Computed values

free-standing (011) slab of polar orthorhombic (Pca21) ZrO2 with 8 cation layers, polar axis ∥ c, double-sided HCl adsorption at 1 per 38 Å² per face
functional: r2SCAN+rVV10
remark: not checked against measurements; it may have no barrier to the lower form; only metastable
change from the bulk in the spacing between cation layers 7 and 8 (counted from the polarization's positive face): -11.5 %